Simulation summary

[rigid-ion Morse (force field)] cubic Ba2TiSnO6 [Fm-3m]: GH = 88.36 GPa, Hill-averaged Young's modulus = 223.6 GPa, C11 = 240.0 GPa, C12 = 117.9 GPa, C44 = 113.2 GPa
[GGA-PBEsol] cubic lead metastannate [Pm-3m], constrained to the PbTiO3 lattice: GH = 117.5 GPa, Hill-averaged Young's modulus = 308.1 GPa, C11 = 486.1 GPa, C12 = 164.9 GPa, C44 = 95.13 GPa
[MACE-MPA-0 (machine-learned potential)] HfRuB [P-62m]: GH = 116.0 GPa, Hill-averaged Young's modulus = 295.3 GPa, C11 = 379.6 GPa, C12 = 133.5 GPa, C13 = 149.0 GPa, C33 = 324.6 GPa
[PET-OMat-S (machine-learned potential)] monoclinic Co4TiZrSi4 [C2/m]: GH = 86.03 GPa, Hill-averaged Young's modulus = 221.4 GPa, ν_VRH = 0.287, longitudinal acoustic velocity (polycrystalline average) = 6.859 km/s, transverse acoustic velocity vT in polycrystalline form = 3.748 km/s, θD from elastic constants = 526.4 K